formula & system & functional & remark & initial-state O 1s binding-energy shift (relative to its element's mean in the defect-free film) [eV] & initial-state O 1s binding-energy shift (relative to the same atom without the defect) [eV] \\
\hline
amorphous InGaZnO4 (cooled at 270 K/ps) & O atom (bonded to 1 Ga and 2 Zn; 3.58 Å from the defect) at interstitial H (charge +1; as a hydroxyl; nearest metals Ga at 2.4 Å, In at 2.6 Å, In at 2.8 Å, Zn at 2.9 Å and Ga at 3.1 Å) & r²SCAN & not checked against measurements; a learned potential made the glass; without the cell's charged background, about 0.2 eV higher per unit of positive charge; with the core hole its sign may differ & -0.50 & 0.03 \\